Free carriers (electrons) in Zr(PO₄)F (C2/c) was studied in r2SCAN+SOC, where its Seebeck coefficient S at T = 600 K and doping concentration 1e+18 cm⁻³ equals -743 μV/K, its Seebeck coefficient S at T = 600 K and doping concentration 1e+19 cm⁻³ equals -545 μV/K, its Seebeck coefficient S at T = 600 K and doping concentration 1e+20 cm⁻³ equals -347 μV/K and its Seebeck coefficient S at T = 600 K and doping concentration 1e+21 cm⁻³ equals -156 μV/K.
Within HSE06+SOC, HgS (P63/m) is found to have a relaxation-time-normalized electrical conductivity of the undoped crystal parallel to the a axis at 600 K of 0.0028 ×10¹⁸ per Ω m s, a relaxation-time-normalized electrical conductivity of the undoped crystal parallel to the a axis at 900 K of 0.045 ×10¹⁸ per Ω m s, a conductivity-to-relaxation-time ratio (undoped, c direction, 600 K) of 0.0087 ×10¹⁸ per Ω m s and a conductivity-to-relaxation-time ratio (undoped, c direction, 900 K) of 0.13 ×10¹⁸ per Ω m s.
Hole carriers in ordered CaSe₀.₂₅S₀.₇₅ (P4/mmm) was studied in HSE06+SOC, where its Seebeck coefficient S at T = 600 K and doping concentration 1e+18 cm⁻³ equals 580 μV/K, its Seebeck coefficient S at T = 600 K and doping concentration 1e+19 cm⁻³ equals 383 μV/K, its Seebeck coefficient S at T = 600 K and doping concentration 1e+20 cm⁻³ equals 201 μV/K and its Seebeck coefficient S at T = 600 K and doping concentration 1e+21 cm⁻³ equals 74 μV/K.
Within r2SCAN+SOC, holes in cubic perovskite RbMgF3 (Pm-3m) is found to have a peak thermoelectric power factor per relaxation time at 300 K of 31 ×10¹⁰ W/(m K² s), a peak thermoelectric power factor per relaxation time at 600 K of 49 ×10¹⁰ W/(m K² s) and a peak thermoelectric power factor per relaxation time at 900 K of 55 ×10¹⁰ W/(m K² s).
Free carriers (electrons) in Na₂PtC₂ (P3̄m1) was studied in r2SCAN+SOC (remark: The undoped crystal's own electrons and holes change the coefficient by 10 μV/K or more up to 10¹⁸ per cm³ at 300 K, up to 10¹⁹ at 600 K and up to 10²⁰ at 900 K, and the second set's often at heavier doping and lower temperature too. Those values hang on the gap, and on giving electrons and holes the same relaxation time. r2SCAN usually makes a gap too narrow. HSE06 gives these bands a gap of 0.62 eV), where its Seebeck coefficient S at T = 300 K and doping concentration 1e+18 cm⁻³ equals -242 μV/K, its Seebeck coefficient S at T = 300 K and doping concentration 1e+19 cm⁻³ equals -192 μV/K and its Seebeck coefficient S at T = 300 K and doping concentration 1e+20 cm⁻³ equals -62 μV/K.
Within r2SCAN meta-GGA, Tl₂Zr₃OF₁₂ (R3̄m) is found to have an electron Fröhlich parameter αe of 28.0, a dimensionless Fröhlich hole–phonon coupling constant of 12.4 and an average ħω_LO of 39 meV.
Within r2SCAN and r2SCAN+rVV10, Ba3In2As4 (C2/c) is found to have a frequency of the highest polar LO mode of 219 cm^-1.
Within HSE06+SOC, GeP3 (R-3m) is found to have a number density of carriers of each sign without doping at 300 K of 3.4e+21 cm⁻³, a number density of carriers of each sign without doping at 600 K of 3.4e+21 cm⁻³ and a number density of carriers of each sign without doping at 900 K of 3.4e+21 cm⁻³.